Calculated properties

According to r2SCAN, a lattice Ge atom given an initial recoil energy in cubic SiGe (F-43m) (E_PKA = 27.1 eV, one run, T = 0 K, 144 atoms, CN = 4 (Si), initial velocity ≈3° off [110] and 33° off the PKA→bonded neighbor vector, impact parameter b = 0.2 Å to Ge 3.9 Å ahead) (remark: not checked against measurements) has a max. PE over trajectory frames (perfect lattice taken as zero) of 21.29 eV.